Computed values

Measurements on TiPbO3 (P4mm) at ambient pressure find an electronic permittivity of 7 (300 K) and a refractive index of 2.668 (ceramic, at 633 nm). macedonite (TiPbO$_3$) (at 10 GPa) was studied in PBEsol, where its min. optical phonon freq. at Γ (imag. as negative) equals 41.54 cm^-1, its average high-frequency dielectric constant equals 8.103 and its long-wavelength refractive index n$_∞$ averaged over polarisation directions equals 2.847.